Calculated properties

## MoSi2 (I4/mmm, #139), B_Si at the (110) stacking fault, with a shift of 1/4[1-11]
r²SCAN results
remark: not checked against measurements
segregation energy at the site closest to the fault plane (negative = bound): -0.231 eV

## reaction NH* + O* → OH* + N* on Cu(111)
optB88-vdW//rev-vdW-DF2 results
remark: not checked against measurements
energy of reaction with all species adsorbed separately: 0.69 eV

## surface reaction O2(ad) → 2 O(ad) on Ru(0001) with coadsorbed cyclopentadienyl at 1.9 nm⁻², 1.59 nm² cell
optB88-vdW//rev-vdW-DF2 results
remark: not checked against measurements; an adsorbed state may be short-lived
energy of reaction with all species adsorbed separately: -3.59 eV

## β-Si3N4(0001) with 6.0 NH2 and 6.0 NH per nm², etch step (*N)2SiF2 + H2(g) → (*N)SiHF2 + *NH (H2 breaking the Si-N back bond; once the site has reacted with 1 HF; the site also has a dative bond to *NH2), 1.50 nm² cell
transition-state theory on ωB97M-V//r2SCAN+rVV10 with a CCSD(T) cluster correction results
remark: r2SCAN+rVV10 missed its lab check on barriers
log10 of the gas-surface reaction rate per open site in s⁻¹ at 1 Torr and 25 °C, gas phase as the initial state: -28.5
log10 of the gas-surface reaction rate per open site in s⁻¹ at 1 Torr and 250 °C, gas phase as the initial state: -14.8
log10 of the gas-surface reaction rate per open site in s⁻¹ at 1 Torr and 600 °C, gas phase as the initial state: -7.5